Calculated properties

HSE06 ΔSCF on r²SCAN+rVV10 geometries run on am-HfO₂ with a surface OH concentration of 6.7 per nm², C atom (in CHF2; bonded to H and 2 F, and to O of the surface) of reacted CF2 (turned into CHF2 (with H from the slab, on Hf and O)), coverage 0.84 × 10¹⁴ cm⁻² (remark: not checked against measurements; one small patch, and a learned potential made the glass; other products may be lower) finished: XPS chemical shift of C 1s vs. C bonded to 2 F in CF₂(g) = -3.25 eV
r²SCAN ΔSCF on r²SCAN+rVV10 geometries run on hydroxylated m-ZrO₂(1̄11) with 2.3 terminal OH, 2.3 bridging OH and 2.3 H₂O per nm², C atom (in C2H5Zn; bonded to 2 H, C and Zn) of the adsorbed product of the step O-H* + ZnEt2 → O-ZnEt* + C2H6, coverage 0.75 × 10¹⁴ cm⁻² (remark: not checked against measurements; the product may have lower forms) finished: C 1s core-level shift vs. C bonded to 2 H, C and Zn in gas-phase ZnEt2 = -0.98 eV, ΔBE_initial(C 1s) vs C bonded to 2 H, C and Zn in gas-phase ZnEt2 = 0.14 eV, final-state (screening) part of the C 1s shift (relative to C bonded to 2 H, C and Zn in gaseous ZnEt2) = -1.12 eV
PBEsol ΔSCF on r²SCAN+rVV10 geometries run on α-cristobalite SiO₂(101) surface with 4.9 single silanol groups per nm², C atom (in C4H9O2Sb; bonded to H, O and C) of the adsorbed product of the step O-Sb(OEt)2* + H → O-Sb(OEt)(OCHMe)* + H2 (earlier: Sb(OEt)3 binds at O-H and loses OEt as EtOH), coverage 0.61 × 10¹⁴ cm⁻² (remark: not checked against measurements; the product may have lower forms; less sure, as electrons probably drifted into a level that the hole pulls down; about the mean of a spin-split line) finished: core-level C 1s binding-energy shift (relative to C bonded to 2 H, O and C in gaseous Sb(OEt)3) = -0.57 eV
HSE06 ΔSCF on r²SCAN+rVV10 geometries run on unpassivated germanium (100) in the p(2×2) tilted-dimer structure, C atom (in C9H24HfN3; bonded to 3 H and N; one of 3 alike) of the adsorbed product of the step Hf(NEtMe)4 → Hf(NEtMe)3* + NEtMe*, coverage 0.78 × 10¹⁴ cm⁻² (remark: not checked against measurements; the product may have lower forms) finished: C 1s CLS referenced to C bonded to 3 H and N in free Hf(NMeEt)4, average of 4 like atoms = -0.27 eV
PBEsol ΔSCF on r²SCAN+rVV10 geometries run on α-Al₂O₃ (0001) (hydroxylated, bridging OH: 15.3 nm⁻²), C atom (in a molecule with no bond to the surface; bonded to 3 F and C; one of 2 alike) of intact adsorbed hexafluoroacetylacetone (enol), coverage 0.73 × 10¹⁴ cm⁻² (remark: not checked against measurements; at best metastable, as a reacted form is lower; less sure, as electrons probably drifted into a level that the hole pulls down) finished: C 1s BE shift relative to the free Hhfac molecule (C bonded to 3 F and C), 2-atom average = -1.31 eV
r²SCAN ΔSCF on r²SCAN+rVV10 geometries run on (111) surface of TiN with a full oxygen overlayer where the next nitrogen layer would lie and hydrogen on every third oxygen atom, C atom (in C11H24HfN3, which has no bond to the surface; bonded to H, 2 C and Hf; one of 5 alike) of reacted HfCp(NMe2)3 (turned into C11H24HfN3 (with H from the slab, with no bond to the surface)), coverage 0.62 × 10¹⁴ cm⁻² (remark: not checked against measurements; an idealized termination; other products may be lower; the hole is probably overscreened in this small cell; a charge-transfer final state, so the main line may lie higher) finished: core-level C 1s binding-energy shift (relative to C bonded to H, 2 C and Hf in gaseous HfCp(NMe2)3, after adding the adsorbate-free surface's work function) = -0.57 eV, final-state (screening) part of the C 1s shift (relative to C bonded to H, 2 C and Hf in gaseous HfCp(NMe2)3, after adding the adsorbate-free surface's work function) = -1.90 eV
r²SCAN ΔSCF on r²SCAN+rVV10 geometries run on bare wurtzite ZnO(10-10), C atom (in C2H5S; bonded to 3 H and C) of reacted EtSH (split into C2H5S (on Zn) and H (on O)), coverage 0.75 per nm² (remark: not checked against measurements; other products may be lower) finished: C 1s ΔBE vs. C bonded to 3 H and C in EtSH gas = -1.05 eV, initial-state part of the C 1s shift (relative to C bonded to 3 H and C in gaseous EtSH) = 0.49 eV, final-state (screening) part of the C 1s shift (relative to C bonded to 3 H and C in gaseous EtSH) = -1.54 eV
r²SCAN ΔSCF on HSE06 geometries run on SiO₂ layer on the 4H-SiC(11̄00) surface, C atom (bonded to 1 C at 1.33 Å and 3 Si at 1.97 to 1.99 Å; bonded to the added C; 0.2 Å into the 4H-SiC from the interface) at interstitial C (charge 0; 1.0 Å into the amorphous SiO2 from the interface) in a stack (remark: atoms' shifts narrowly missed their lab check; one small model of the interface; includes a wider rearrangement of the stack; atoms move off their sites) finished: C 1s binding energy shift with respect to the same atom without the defect = 0.83 eV
RPBE ΔSCF on r²SCAN+rVV10 geometries run on H/Ru(0001) (1 ML, fcc hollow), C atom (in C12H33HfN4, which has no bond to the surface; bonded to 3 H and N; C-N 1.45 Å; one of 3 alike) of reacted Hf(NEtMe)4 (turned into C12H33HfN4 (with H from the slab, with no bond to the surface)), coverage 0.63 × 10¹⁴ cm⁻² (remark: not checked against measurements; other products may be lower; the hole is probably overscreened in this small cell; a charge-transfer final state, so the main line may lie higher) finished: core-level C 1s binding-energy shift (relative to C bonded to 3 H and N in gaseous Hf(NEtMe)4, a mean over 4 such atoms, after adding the adsorbate-free surface's work function) = 1.12 eV
HSE06 ΔSCF on r²SCAN+rVV10 geometries run on hydroxylated anatase TiO₂(001) surface (4.7 terminal OH/nm²), C atom (in C4H10AlO; bonded to 3 H and C; one of 2 alike) of the adsorbed product of the step O-H* + AlMe2(OiPr) → O-AlMe(OiPr)* + CH4, coverage 0.78 × 10¹⁴ cm⁻² (remark: not checked against measurements; the real surface's full reconstruction is left out; the product may have lower forms) finished: C 1s XPS chemical shift vs. C bonded to 3 H and one C in gaseous Me2Al(OiPr) = -0.33 eV
PBEsol ΔSCF on r²SCAN+rVV10 geometries run on bare Cu(100), C atom (bonded to 3 H and Si; one of 3 alike) of intact adsorbed SiMe3(NMe2), coverage 0.99 per nm² (remark: not checked against measurements; the hole is probably overscreened in this small cell) finished: core-level C 1s binding-energy shift (relative to C bonded to 3 H and Si in gaseous SiMe3(NMe2), after adding the adsorbate-free surface's work function) = -0.70 eV
HSE06 ΔSCF on r²SCAN+rVV10 geometries run on Si0.5Ge0.5(100)-(2×1), with one H on each dimer atom, C atom (in C6H18HfN3; bonded to 3 H and N; one of 6 alike) of the adsorbed product of the step Si-H* + Hf(NMe2)4 → Si-Hf(NMe2)3* + HNMe2, coverage 0.82 per nm² (remark: not checked against measurements; one random arrangement of the alloy; the product may have lower forms) finished: C 1s CLS referenced to C bonded to 3 H and N in free Hf(NMe2)4, average of 8 like atoms = -0.13 eV
HSE06 ΔSCF on r²SCAN+rVV10 geometries run on hydroxylated hexagonal La2O3(0001), with 10.0 OH per nm², C atom (bonded to O and 2 C, and to O of the surface) of intact adsorbed acetylacetone (enol), coverage 0.83 per nm² (remark: not checked against measurements; one of several forms of this termination; the surface is metastable, as it has a lower form; at best metastable, as a reacted form is lower; a bond of the surface opens; a little less sure, as it converged slowly) finished: C 1s core-level shift relative to C bonded to O and 2 C in gas-phase Hacac (heavy-atom neighbors at 1.25, 1.43 and 1.50 Å) = -1.70 eV
PBEsol ΔSCF on r²SCAN+rVV10 geometries run on pristine W(110), C atom (bonded to 3 H and C; C-C 1.52 Å) of intact adsorbed AlEt3, coverage 0.88 × 10¹⁴ cm⁻² (remark: not checked against measurements; at best metastable, as a reacted form is lower) finished: core-level C 1s binding-energy shift (relative to C bonded to 3 H and C in gaseous AlEt3, after adding the adsorbate-free surface's work function) = -0.84 eV
r²SCAN ΔSCF on r²SCAN+rVV10 geometries run on clean (111)-oriented Cu₂O surface, C atom (bonded to 3 H and Si; one of 3 alike) of intact adsorbed SiMe3Cl, coverage 0.81 × 10¹⁴ cm⁻² (remark: not checked against measurements; another termination may be more stable; the surface is metastable, as it has a lower form; includes a rearrangement of the slab; at best metastable, as a reacted form is lower) finished: C 1s core-level shift with respect to C bound to 3 H and Si in gaseous trimethylchlorosilane = -0.36 eV, initial-state C 1s binding energy shift vs. C bonded to 3 H and Si in gas-phase SiMe3Cl = 1.12 eV, relaxation contribution to the C 1s BE shift relative to C bonded to 3 H and Si in the free SiMe3Cl molecule = -1.48 eV
r²SCAN ΔSCF run on 4H-SiC, P–As complex (P_Si–As_Si), 4H polytype, charge 0, on the Si site with 4 C at 1.88 to 1.89 Å and the Si site with 4 C at 1.89 to 1.90 Å, atom: C with 1 P at 1.67 Å and 2 Si at 1.83 Å, 1.7 Å from the defect (remark: such values missed their lab check) finished: C 1s core-level shift relative to the same site in the perfect crystal = -0.96 eV, C 1s core-level shift with respect to the site-averaged pristine bulk value = -0.99 eV, initial-state contribution to the C 1s core-level shift relative to the same site in the perfect crystal = -0.47 eV, final-state contribution to the C 1s core-level shift relative to the same site in the perfect crystal = -0.49 eV